Task: estimate the DD-PBE0 on HSE06 geometries result for the Na_Mg–V_Mg center in B1 magnesium oxide (0 charge state, S = 3/2, symmetry close to Cs).
Answer: total spin population on the Mg atoms -0.03 electrons, total spin population on the Na atoms 0.00 electrons and total spin population on the O atoms 3.03 electrons